Computed values

When Sn$_2$TeSe$_6$ (P-31m) is calculated with DFT-LDA (remark: doubtful: it includes the strain energy of another functional's geometry), the ΔH$_f$ is -0.22 eV/atom.